Calculated properties

Cd3ZnS3Se (space group Cm), (010) surface, 8.1 Å film
functional: optB88-vdW
IP: 6.2 eV

2H-MoSe2 (space group P63/mmc), Rh substituting for Mo, 1 in 8
functional: r²SCANh
remark: doubtful
calculated energy separation between the highest filled and lowest empty states: 0.000 eV

BaAu3Ga2 (space group P6/mmm), neutral Ga vacancy, 36-atom cell, from the pure elements
functional: hybrid DFT (HSE06)
remark: doubtful: it includes the strain energy of another functional's geometry
formation energy E_f: 0.9 eV

IrCuZnGa, (100) film, about 10 Å thick
functional: DFT (PBEsol)
average DOS within approximately ±0.2 eV of the Fermi level: 0.358 states/eV per atom

BaSe3Ta (space group P63/mmc)
functional: DFT (r2SCAN)
unit cell dimension a: 7.241 Å
c-axis lattice parameter: 5.880 Å
volumetric mass density: 6.907 g/cm^3
mean nearest-neighbour distance: 2.804 Å
minimum nearest-neighbour distance: 2.613 Å

AlGaSe3TeZn (space group P1), As dopant on a Te site (As_Te), 1 out of 5
functional: DFT (r2SCAN)
substitutional energy: 1.1 eV

Ga4AlAs5 (space group Cm), (010) surface, 8.1 Å film
functional: MACE-MPA-0 (machine-learned potential)
E_surf: 0.6 J/m^2

Ag4Ge2La3Sn2 (space group C2/m), (110) surface, thickness t = 19.4 Å
functional: hybrid DFT (HSE06)
average DOS within approximately ±0.2 eV of the Fermi level: 0.333 states/eV per atom